Bi (0001) on ZrO2-terminated BaZrO$_3$ (001); r2SCAN+rVV10; spacing: 3.14 Å
Ba$_3$SrZn$_2$W$_2$O$_{12}$ (R3m, No. 160), vanadium incorporated on the Zn sublattice, site 3a: 0 0 0.12; DD-RSH-CAM (remark: further charges may be stable); transition level above valence band (+2/+1): 2.94 eV; transition level below conduction band (+2/+1): 2.63 eV; transition level below conduction band (+1/0): 1.05 eV
IrSe2 (Pnma), 193Ir Mössbauer spectrum; r²SCAN; quadrupole splitting (Ir): 1.87 mm/s; field gradient Vzz (Ir): 11.3 ×10²¹ V/m²; field gradient's asymmetry (Ir): 0.68
ZrFe4Al (F-43m); r²SCAN; permittivity at 633 nm (ε1): 0.64
tetragonal scheelite bismuth vanadate (I4$_1$/a, No. 88), vanadium-on-Bi antisite, growth conditions most conducive to defect formation; r2SCAN with HSE06 band edges; formation energy with Fermi level in mid gap: 1.86 eV
Sr2BiScO6 (P21/c), W on Bi's site, in the growth that favours it most; r2SCAN with HSE06 band edges; formation energy with Fermi level at valence band top (charge +1): -2.75 eV
Sr2Ca (P-3m1); r²SCAN; mean Bader basin volume (Ca): 63.0 Å³
Nd$_2$O$_2$(O$_2$) (C2/m, No. 12), n-type conduction; HSE06; Seebeck coefficient at 600 K (doping 1e+21 per cm³): -94 μV/K
wilhelmkleinite (ZnFe$_2$(AsO$_4$)$_2$(OH)$_2$); r2SCAN + spin-orbit coupling; orbital moments (spins along [0.96 0 1], Fe): 0.015 μB; orbital moments (spins along a, Fe): 0.014 μB
antimony sulfate (Sb$_2$(SO$_4$)$_3$) (P2$_1$/c, No. 14), Cu interstitial defect, growth conditions most conducive to defect formation; r2SCAN with HSE06 band edges; formation energy with Fermi level at valence band top (charge +3): -3.73 eV
V$_2$CrCo (P4/mmm, No. 123); r2SCAN + spin-orbit coupling; orbital moments (spins along c, Cr): -0.004 μB
MgMnPd$_6$ (P4/mmm, No. 123); r2SCAN + spin-orbit coupling; magnetic anisotropy constant: -0.15 MJ/m³; magnetic anisotropy energy: -0.11 meV per magnetic atom
BaHfN$_2$ (P4/nmm, No. 129), interstitial Ba, growth conditions most conducive to defect formation; r2SCAN with HSE06 band edges (remark: further charges may be stable); formation energy with Fermi level at valence band top (charge +2): -0.10 eV; formation energy with Fermi level at valence band top (charge +1): 2.17 eV; formation energy with Fermi level at valence band top (charge 0): 4.45 eV
La3Ir4Sn4 (I-43m); r²SCAN; field gradient Vzz (Ir): -3.88 ×10²¹ V/m²; field gradient's asymmetry (Ir): 0.00
cubic spinel CuRh$_2$O$_4$; r²SCAN; spin wave stiffness: 722 meV Å²; exchange stiffness: 3.7 pJ/m
thallium lead iodide (TlPbI$_3$) (Cmcm, No. 63); HSE06 + spin-orbit coupling; undoped Seebeck coefficient with scattering by density of states (900 K): -1071 μV/K
AuInGeSe$_3$ (Cmcm, No. 63), 197Au Mössbauer spectrum; r²SCAN; quadrupole splitting (Au): -3.94 mm/s; field gradient Vzz (Au): -37.0 ×10²¹ V/m²; field gradient's asymmetry (Au): 0.14
La$_2$IrPdC (P4/mmm, No. 123); r²SCAN; quadrupole coupling size (Ir): 1551 MHz; highest NQR line (Ir): 776 MHz
RbGaCr$_2$O$_8$ (C2/m, No. 12), interstitial Ga; r2SCAN with HSE06 band edges; classical barrier to nonradiative capture (hole capture at charge +1): 0.08 eV
CsAuSnS$_3$ (C2/m, No. 12); r2SCAN+rVV10; field gradient Vzz (Au): -58.5 ×10²¹ V/m²; field gradient's asymmetry (Au): 0.07
Cr$_3$Pd$_2$ (C2/m, No. 12); r²SCAN; energy of formation: 0.0 eV/atom
DyAuAl (Pnma, No. 62), 197Au Mössbauer spectrum; r²SCAN; quadrupole splitting (Au): 1.25 mm/s; field gradient Vzz (Au): 10.7 ×10²¹ V/m²; field gradient's asymmetry (Au): 0.82
FeVSe$_3$ (P2$_1$, No. 4); r2SCAN+rVV10; mean Bader basin volume (Fe): 12.7 Å³; mean Bader basin volume (V): 10.4 Å³; mean Bader basin volume (Se): 28.0 Å³
NaCl (110) on top of trigonal SiO$_2$ (10$\bar{1}$0); r2SCAN+rVV10; work of separation: 0.17 J/m²; shortest distance across: 3.06 Å; interface dipole: 0.25 eV
Ca$_4$PtGa$_3$ (Pmm2, No. 25); r²SCAN; field gradient Vzz (Pt): -21.2 ×10²¹ V/m²; field gradient's asymmetry (Pt): 0.86
Sr$_2$PtAuP$_2$ (P$\bar{6}$m2, No. 187); r²SCAN; quadrupole coupling size (Au): 656 MHz; highest NQR line (Au): 328 MHz
ZnMnRuO6 (P42nm); r2SCAN + spin-orbit coupling; magnetic anisotropy constant: 0.93 MJ/m³; magnetic anisotropy energy: 0.27 meV per magnetic atom
LaPdPtSb2 (P4/nmm); r²SCAN; field gradient Vzz (Pt): -5.63 ×10²¹ V/m²; field gradient's asymmetry (Pt): 0.00
LiV$_2$Br$_8$ (C2/m, No. 12); HSE06; sizes of the largest moments within atomic spheres (V): 1.75 μB
Mn$_3$Al$_9$Ge (P6$_3$/mmc, No. 194); r2SCAN + spin-orbit coupling; magnetic anisotropy constant: -0.19 MJ/m³; magnetic anisotropy energy: -0.074 meV per magnetic atom
ScMnRh$_6$ (P4/mmm, No. 123); r2SCAN + spin-orbit coupling; orbital moments (spins along c, Mn): 0.020 μB; orbital moments (spins along a, Mn): 0.017 μB
L-Mg$_2$NF, interstitial F, growth conditions most conducive to defect formation; r2SCAN with HSE06 band edges; formation energy with Fermi level in mid gap: 2.30 eV